Computed values

| Compound | Symmetry | System | Functional | Remark | Formation enthalpy [eV] |
|---|---|---|---|---|---|
| orthorhombic ordered In0.5Ga0.25Al0.25As | Pmm2 | neutral aluminum on the arsenic site (next to 2 Al and 2 Ga), 32 atoms per supercell, pure elements as reference | PBEsol | - | 2.78 |
| cubic Y2O3 | Ia-3 | neutral oxygen vacancy, 40-atom supercell, O-rich conditions | PBE | - | 6.50 |
| cubic ordered Sn0.125Si0.875 | P-43m | neutral tin vacancy, 32-atom supercell, Sn-rich conditions | MACE-MPA-0 (machine-learned potential) | - | 1.89 |
| PbSnSTe | R3m | neutral Te-on-Sn antisite, 28-atom cell, from the pure elements | PBE | - | 1.62 |
| Ru | - | neutral interstitial boron atom, 36 atoms per supercell, pure elements as reference | PET-OMAD-S (machine-learned potential) | - | 1.45 |
| cubic ordered InAs0.75P0.25 | P-43m | neutral arsenic self-interstitial, 32 atoms per supercell, pure elements as reference | WC | doubtful: it includes the strain energy of another functional's geometry | 2.79 |
| cubic ordered BeTe0.25Se0.75 | P-43m | neutral selenium self-interstitial, 32 atoms per supercell, pure elements as reference | WC | doubtful: it includes the strain energy of another functional's geometry | 2.42 |
| triclinic BiSbAs2O10 | P-1 | neutral oxygen vacancy (site 2 of 5), 28 atoms per supercell, pure elements as reference | SevenNet-l3i5 (machine-learned potential) | - | 1.63 |
| Cu2InGaTe4 | I-4 | neutral In vacancy, 32-atom cell, from the pure elements | PBEsol | - | 1.79 |
| trigonal Sn3CGe2 | P3m1 | neutral germanium vacancy (site 2 of 2), 24 atoms per supercell, pure elements as reference | PET-OMAD-S (machine-learned potential) | - | 0.77 |
| hexagonal ordered Pd3Zn0.5Hg0.5 | P-6m2 | neutral palladium vacancy (site 1 of 2), 24 atoms per supercell, pure elements as reference | r²SCAN | doubtful: it includes the strain energy of another functional's geometry | 0.51 |
| MoS2 | - | neutral molybdenum on the sulfur site in a sheet, 36-atom supercell, Mo-rich conditions | AM05 | doubtful: it includes the strain energy of another functional's geometry | 4.37 |
| rhombohedral GaAlO3 | R3c | neutral gallium vacancy, 40 atoms per supercell, pure elements as reference | LDA | doubtful: it includes the strain energy of another functional's geometry | 9.82 |
| bcc Fe | Im-3m | neutral N interstitial, 32-atom cell, from the pure elements | PBE | - | 0.29 |
| PdNiSi4 | R-3m | neutral Ni-on-Si antisite (10-fold site), 24-atom cell, from the pure elements | PBEsol | - | -0.57 |
| CrB-type YbSi | - | neutral interstitial argon atom, 32-atom supercell, Yb-rich conditions | PET-OMat-S (machine-learned potential) | - | 4.30 |